DFT results

| crystal | system | theory | remark | solution energy (taking up rock-salt BaO and giving off monoclinic HfO2) [eV per Ba] | change on doping in the vacuum-level step (face near the dopants minus far face) [eV] |
|---|---|---|---|---|---|
| substrate-free Hf0.5Zr0.5O2 film 6 cation layers thick, cut parallel to the (101) plane of the tetragonal P42/nmc crystal | Miller indices w.r.t. a = 3.6, b = 3.6, c = 5.2 Å, alternating Hf/Zr planes, clean, 1 V_O and 1 Ba_Hf per 45 Å², dopants in the outermost cation plane | PBEsol on r²SCAN+rVV10 geometries | not checked against measurements; the doped film is only metastable | -1.923 | -1.20 |